First-principles data

r2SCAN+rVV10 run on a shorted capacitor of tetragonal (P4mm) BaTiO3 (001) between RuO2-ended SrRuO3(001) electrodes, 17 cation planes thick, ending in BaO, at -2% biaxial strain, cubic perovskite SrRuO3 strained to fit the film, abrupt single-domain model (remark: this method missed its lab check; sensitive to spin; carriers spilled into the film in r2SCAN+rVV10, so barriers and fields reflect a pinned band edge, not the interface; includes any change in the interface's bonding) finished: change in the electron barrier on polarization switching (pointing away from the electrode minus toward it) = 1.31 eV, change in the electron barrier on polarization switching (pointing away from the electrode minus toward it, scaled to a thick film) = 1.78 eV, effective screening length = 0.175 Å
PBEsol with a finer k-mesh on r2SCAN+rVV10 geometries run on tetragonal (P4mm) PbTiO3(001) sandwiched between short-circuited Pt(001) electrodes, 17 cation planes thick, ending in PbO, fcc Pt strained to fit the film, abrupt single-domain model (remark: the same calculation in r2SCAN+rVV10 missed its lab check; includes any change in the interface's bonding) finished: change in the electron barrier on polarization switching (pointing away from the electrode minus toward it) = 0.39 eV
TASK on r2SCAN+rVV10 geometries run on shorted metal-ferroelectric-metal structure of Pca2_1 HfO2(001) with W(110) as top and bottom electrodes, ferroelectric thickness 6 cation layers, mismatch strain applied to the bcc W metal, abrupt junctions, one domain, P referred to centrosymmetric cubic fluorite (remark: the same calculation in r2SCAN+rVV10 missed its lab check; the film is so thin that its interfaces distort its middle; includes any change in the interface's bonding) finished: change in the electron barrier on polarization switching (pointing away from the electrode minus toward it) = -0.29 eV
RPBE on r2SCAN+rVV10 geometries run on tetragonal (P4mm) BaTiO3(001) sandwiched between short-circuited Pd(001) electrodes, 17 cation planes thick, ending in TiO2, fcc Pd strained to fit the film, abrupt single-domain model (remark: the same calculation in r2SCAN+rVV10 missed its lab check; carriers spilled into the film in r2SCAN+rVV10, so barriers and fields reflect a pinned band edge, not the interface; includes any change in the interface's bonding) finished: change in the electron barrier on polarization switching (pointing away from the electrode minus toward it) = 0.58 eV
TASK on r2SCAN+rVV10 geometries run on a shorted capacitor of polar (Pca21) HfO2 (111) between Ir(111) electrodes, 6 cation planes thick, fcc Ir strained to fit the film, abrupt single-domain model, polarization counted from cubic fluorite (remark: the same calculation in r2SCAN+rVV10 missed its lab check; includes any change in the interface's bonding) finished: change in the electron barrier on polarization switching (pointing away from the electrode minus toward it) = -0.14 eV
PBEsol on r2SCAN+rVV10 geometries run on (0001)-oriented wurtzite AlN between shorted (110)-oriented molybdenum electrodes, 10 cation layers thick, bcc Mo strained to match the film, abrupt interfaces, single domain (remark: the same calculation in r2SCAN+rVV10 missed its lab check; includes any change in the interface's bonding) finished: change in the electron barrier on polarization switching (pointing away from the electrode minus toward it) = -0.60 eV
r2SCAN+rVV10 run on shorted metal-ferroelectric-metal structure of Pca2_1 Hf0.5Zr0.5O2(001) with W(110) as top and bottom electrodes, 8 cation planes thick, ordered alloy, bcc W strained to fit the film, abrupt single-domain model, polarization counted from cubic fluorite, with 1/2 O added for each outermost cation at its top interface, at the top electrode (remark: this method missed its lab check; includes any change in the interface's bonding) finished: change in the electron barrier on polarization switching (pointing away from the electrode minus toward it) = 0.31 eV, change in the electron barrier on polarization switching (pointing away from the electrode minus toward it, scaled to a thick film) = 0.30 eV, effective screening length = 0.024 Å
spin-polarized r2SCAN+rVV10 on geometries relaxed without spin run on a shorted capacitor of tetragonal (P4mm) KNbO3 (001) between Pd(001) electrodes, 17 cation planes thick, ending in KO, fcc Pd strained to fit the film, abrupt single-domain model (remark: the same calculation in r2SCAN+rVV10 missed its lab check; includes any change in the interface's bonding) finished: change in the electron barrier on polarization switching (pointing away from the electrode minus toward it) = 0.82 eV
RPBE on r2SCAN+rVV10 geometries run on (0001)-oriented wurtzite AlN between shorted (111)-oriented gold electrodes, idealized single-domain stack with sharp interfaces, film of 8 cation planes, its in-plane lattice imposed on cubic close-packed Au (remark: the same calculation in r2SCAN+rVV10 missed its lab check; the electrode is strained by up to 6.6%; includes any change in the interface's bonding) finished: change in the electron barrier on polarization switching (pointing away from the electrode minus toward it) = 1.06 eV
LDA on r2SCAN+rVV10 geometries run on a shorted capacitor of tetragonal (P4mm) PbTiO3 (001) between Ir-ended IrAl(001) electrodes, 17 cation planes thick, ending in PbO, CsCl-type IrAl strained to fit the film, abrupt single-domain model (remark: the same calculation in r2SCAN+rVV10 missed its lab check; the electrode is strained by up to 8.3%; sensitive to the k-mesh; includes any change in the interface's bonding) finished: change in the electron barrier on polarization switching (pointing away from the electrode minus toward it) = 0.06 eV
RPBE on r2SCAN+rVV10 geometries run on a shorted capacitor of wurtzite Al0.67Sc0.33N (0001) between Pt(110) electrodes, 8 cation planes thick, ordered alloy with zigzag chains of the rarer cation, fcc Pt strained to fit the film, abrupt single-domain model (remark: the same calculation in r2SCAN+rVV10 missed its lab check; the electrode is strained by up to 6.5%; includes any change in the interface's bonding) finished: change in the electron barrier on polarization switching (pointing away from the electrode minus toward it) = 0.15 eV
r2SCAN+rVV10 run on (0001)-oriented wurtzite AlN between shorted (111)-oriented nickel electrodes, idealized single-domain stack with sharp interfaces, film of 8 cation planes, its in-plane lattice imposed on cubic close-packed Ni (remark: this method missed its lab check; includes any change in the interface's bonding) finished: change in the electron barrier on polarization switching (pointing away from the electrode minus toward it) = -0.23 eV, change in the electron barrier on polarization switching (pointing away from the electrode minus toward it, scaled to a thick film) = -0.23 eV, effective screening length = -0.008 Å
TASK on r2SCAN+rVV10 geometries run on polar o-phase (Pca21) Hf0.5Zr0.5O2 (001) layer between two grounded Si-terminated CoSi2 (001) contacts, 16 cation layers thick, ordered alloy, fluorite-type CoSi2 strained to match the film, abrupt interfaces, single domain, polarization referenced to cubic fluorite (remark: the same calculation in r2SCAN+rVV10 missed its lab check; the electrode is strained by up to 5.1%; includes any change in the interface's bonding) finished: change in the electron barrier on polarization switching (pointing away from the electrode minus toward it) = -0.01 eV
LDA on r2SCAN+rVV10 geometries run on a shorted capacitor of polar (Pca21) HfO2 (111) between N-ended MoN(0001) electrodes, 6 cation planes thick, NiAs-type MoN strained to fit the film, abrupt single-domain model, polarization counted from cubic fluorite (remark: the same calculation in r2SCAN+rVV10 missed its lab check; the electrode is strained by up to 5.9%; an electrode reconstructed; includes any change in the interface's bonding) finished: change in the electron barrier on polarization switching (pointing away from the electrode minus toward it) = 0.18 eV
RPBE on r2SCAN+rVV10 geometries run on shorted metal-ferroelectric-metal structure of Pca2_1 HfO2(001) with Mo(110) as top and bottom electrodes, ferroelectric thickness 6 cation layers, mismatch strain applied to the bcc Mo metal, abrupt junctions, one domain, P referred to centrosymmetric cubic fluorite (remark: the same calculation in r2SCAN+rVV10 missed its lab check; the film is so thin that its interfaces distort its middle; includes any change in the interface's bonding) finished: change in the electron barrier on polarization switching (pointing away from the electrode minus toward it) = -0.19 eV
PBEsol with a finer k-mesh on r2SCAN+rVV10 geometries run on (0001)-oriented wurtzite Al0.67Sc0.33N between shorted (110)-oriented molybdenum electrodes, 8 cation planes thick, ordered alloy with zigzag chains of the rarer cation, bcc Mo strained to fit the film, abrupt single-domain model, with 2/3 N added for each outermost cation at its top interface, at the top electrode (remark: the same calculation in r2SCAN+rVV10 missed its lab check; an electrode reconstructed; includes any change in the interface's bonding) finished: change in the electron barrier on polarization switching (pointing away from the electrode minus toward it) = 0.12 eV
LDA on r2SCAN+rVV10 geometries run on wurtzite-phase Al0.67Sc0.33N (0001) layer between two grounded Ti-terminated TiN (111) contacts, 8 cation planes thick, ordered alloy with zigzag chains of the rarer cation, at -2% biaxial strain, rock-salt TiN strained to fit the film, abrupt single-domain model (remark: the same calculation in r2SCAN+rVV10 missed its lab check; the electrode is strained by up to 7.5%; includes any change in the interface's bonding) finished: change in the electron barrier on polarization switching (pointing away from the electrode minus toward it) = -1.05 eV
TASK on r2SCAN+rVV10 geometries run on shorted metal-ferroelectric-metal structure of Pca2_1 Hf0.5Zr0.5O2(001) with Mo(110) as top and bottom electrodes, 8 cation planes thick, ordered alloy, bcc Mo strained to fit the film, abrupt single-domain model, polarization counted from cubic fluorite, with Ta in place of all the outermost cations and 1/2 O added for each outermost cation at its top interface, at the bottom electrode (remark: the same calculation in r2SCAN+rVV10 missed its lab check; includes any change in the interface's bonding) finished: change in the electron barrier on polarization switching (pointing away from the electrode minus toward it) = 0.16 eV
RPBE on r2SCAN+rVV10 geometries run on PbTiO3(001) thin-film capacitor (polar tetragonal P4mm phase) with TiN(001) electrodes at zero bias (short circuit), 16 cation planes thick, ending in TiO2 below and PbO above, rock-salt TiN strained to fit the film, abrupt single-domain model, at the bottom electrode (remark: the same calculation in r2SCAN+rVV10 missed its lab check; the electrode is strained by up to 8.1%; sensitive to the k-mesh; carriers spilled into the film in r2SCAN+rVV10, so barriers and fields reflect a pinned band edge, not the interface; includes any change in the interface's bonding) finished: change in the electron barrier on polarization switching (pointing away from the electrode minus toward it) = 0.28 eV
spin-polarized r2SCAN+rVV10 on geometries relaxed without spin run on shorted FeCAP made of (001)-oriented Pca21 ZrO2 and (111)-oriented, titanium-terminated TiN electrodes, 6 cation layers, rock-salt TiN strained to match the film, abrupt interfaces, single domain, polarization referenced to cubic fluorite (remark: the same calculation in r2SCAN+rVV10 missed its lab check; the film is so thin that its interfaces distort its middle; includes any change in the interface's bonding) finished: change in the electron barrier on polarization switching (pointing away from the electrode minus toward it) = 0.24 eV
r2SCAN+rVV10 run on (0001)-oriented wurtzite Al0.67Sc0.33N between shorted (111)-oriented aluminum electrodes, 8 cation planes thick, ordered alloy with zigzag chains of the rarer cation, fcc Al strained to fit the film, abrupt single-domain model, with 1/3 N removed and 1/3 O added for each outermost cation at its top interface, at the bottom electrode (remark: this method missed its lab check; an electrode reconstructed; includes any change in the interface's bonding) finished: change in the electron barrier on polarization switching (pointing away from the electrode minus toward it) = -0.20 eV, change in the electron barrier on polarization switching (pointing away from the electrode minus toward it, scaled to a thick film) = -0.20 eV, effective screening length = -0.008 Å
r2SCAN+rVV10 run on a shorted capacitor of wurtzite AlN (0001) between O-ended RuO2(101) electrodes, 8 cation planes thick, rutile RuO2 strained to fit the film, single domain (remark: this method missed its lab check; an electrode reconstructed; an interface reacted; includes any change in the interface's bonding) finished: change in the electron barrier on polarization switching (pointing away from the electrode minus toward it) = 1.39 eV, change in the electron barrier on polarization switching (pointing away from the electrode minus toward it, scaled to a thick film) = 1.47 eV, effective screening length = 0.048 Å
RPBE on r2SCAN+rVV10 geometries run on a shorted capacitor of wurtzite Al0.67Sc0.33N (0001) between Hf-ended HfN(111) electrodes, 8 cation planes thick, ordered alloy with zigzag chains of the rarer cation, rock-salt HfN strained to fit the film, abrupt single-domain model (remark: the same calculation in r2SCAN+rVV10 missed its lab check; a band edge is near the Fermi level in r2SCAN+rVV10, so carriers may spill into the film; includes any change in the interface's bonding) finished: change in the electron barrier on polarization switching (pointing away from the electrode minus toward it) = 0.42 eV
PBEsol with a finer k-mesh on r2SCAN+rVV10 geometries run on polar o-phase (Pca21) HfO2(001) capacitor with SrO-terminated SrVO3(001) top and bottom electrodes shorted together, 8 cation planes thick, cubic perovskite SrVO3 strained to fit the film, abrupt single-domain model, polarization counted from cubic fluorite (remark: the same calculation in r2SCAN+rVV10 missed its lab check; the electrode is strained by up to 7.2%; sensitive to spin; includes any change in the interface's bonding) finished: change in the electron barrier on polarization switching (pointing away from the electrode minus toward it) = -0.50 eV
r2SCAN+rVV10 run on short-circuited metal-ferroelectric-metal capacitor of P4mm PbTiO3(001) with IrO2-terminated SrIrO3(001) as the metal, 17 cation layers, PbO-terminated, cubic perovskite SrIrO3 strained to match the film, abrupt interfaces, single domain (remark: this method missed its lab check; a band edge is near the Fermi level in r2SCAN+rVV10, so carriers may spill into the film; includes any change in the interface's bonding) finished: change in the electron barrier on polarization switching (pointing away from the electrode minus toward it) = 1.10 eV, change in the electron barrier on polarization switching (pointing away from the electrode minus toward it, scaled to a thick film) = 1.37 eV, effective screening length = 0.066 Å
TASK on r2SCAN+rVV10 geometries run on BaTiO3(001) thin-film capacitor (polar tetragonal P4mm phase) with TiC(001) electrodes at zero bias (short circuit), 17 cation planes thick, ending in TiO2, rock-salt TiC strained to fit the film, abrupt single-domain model (remark: the same calculation in r2SCAN+rVV10 missed its lab check; the electrode is strained by up to 8.2%; carriers spilled into the film in r2SCAN+rVV10, so barriers and fields reflect a pinned band edge, not the interface; includes any change in the interface's bonding) finished: change in the electron barrier on polarization switching (pointing away from the electrode minus toward it) = 0.90 eV
PBEsol with a finer k-mesh on r2SCAN+rVV10 geometries run on shorted metal-ferroelectric-metal structure of Pca2_1 Hf0.5Zr0.5O2(111) with Ru(0001) as top and bottom electrodes, 6 cation planes thick, ordered alloy, hcp Ru strained to fit the film, abrupt single-domain model, polarization counted from cubic fluorite, with Nb in place of all the outermost cations and 1/2 O added for each outermost cation at its top interface, at the top electrode (remark: the same calculation in r2SCAN+rVV10 missed its lab check; includes any change in the interface's bonding) finished: change in the electron barrier on polarization switching (pointing away from the electrode minus toward it) = -0.31 eV
r2SCAN+rVV10 run on shorted FeCAP made of (001)-oriented Pca21 ZrO2 and (0001)-oriented, nitrogen-terminated MoN electrodes, 8-cation-layer monodomain film, abrupt interfaces, NiAs-type MoN electrodes strained to match, cubic fluorite as the polarization reference (remark: this method missed its lab check; the electrode is strained by up to 7.6%; an electrode reconstructed; includes any change in the interface's bonding) finished: change in the electron barrier on polarization switching (pointing away from the electrode minus toward it) = -1.50 eV, change in the electron barrier on polarization switching (pointing away from the electrode minus toward it, scaled to a thick film) = -1.04 eV, effective screening length = -0.085 Å
r2SCAN+rVV10 run on short-circuited metal-ferroelectric-metal capacitor of P4mm KNbO3(001) with SrO-terminated SrIrO3(001) as the metal, 17 cation layers, NbO2-terminated, cubic perovskite SrIrO3 strained to match the film, abrupt interfaces, single domain (remark: this method missed its lab check; sensitive to the k-mesh; carriers spilled into the film in r2SCAN+rVV10, so barriers and fields reflect a pinned band edge, not the interface; includes any change in the interface's bonding) finished: change in the electron barrier on polarization switching (pointing away from the electrode minus toward it) = 0.59 eV, change in the electron barrier on polarization switching (pointing away from the electrode minus toward it, scaled to a thick film) = 0.84 eV, effective screening length = 0.099 Å
PBEsol with a finer k-mesh on r2SCAN+rVV10 geometries run on short-circuited metal-ferroelectric-metal capacitor of P4mm PbZr0.5Ti0.5O3(001) with IrO2-terminated SrIrO3(001) as the metal, 17 cation planes thick, ending in PbO, ordered alloy, cubic perovskite SrIrO3 strained to fit the film, abrupt single-domain model (remark: the same calculation in r2SCAN+rVV10 missed its lab check; sensitive to spin; includes any change in the interface's bonding) finished: change in the electron barrier on polarization switching (pointing away from the electrode minus toward it) = 1.10 eV
PBEsol with a finer k-mesh on r2SCAN+rVV10 geometries run on short-circuited metal-ferroelectric-metal capacitor of P4mm BaTiO3(001) with NiO2-terminated LaNiO3(001) as the metal, 17 cation layers, BaO-terminated, cubic perovskite LaNiO3 strained to match the film, abrupt interfaces, single domain (remark: the same calculation in r2SCAN+rVV10 missed its lab check; sensitive to spin; a band edge is near the Fermi level in r2SCAN+rVV10, so carriers may spill into the film; includes any change in the interface's bonding) finished: change in the electron barrier on polarization switching (pointing away from the electrode minus toward it) = 0.57 eV
PBEsol with a finer k-mesh on r2SCAN+rVV10 geometries run on (0001)-oriented wurtzite GaN between shorted (111)-oriented copper electrodes, idealized single-domain stack with sharp interfaces, film of 8 cation planes, its in-plane lattice imposed on cubic close-packed Cu (remark: the same calculation in r2SCAN+rVV10 missed its lab check; includes any change in the interface's bonding) finished: change in the electron barrier on polarization switching (pointing away from the electrode minus toward it) = -0.08 eV